Computed values

DFT-r2SCAN gives KTi5S8 (space group C2/m) a net spin moment of 0.0 μB per atom.

r²SCAN+U gives Cu$_{2}$NiF$_{9}$ (space group No. 5) a net spin moment of 0.0 μB per atom.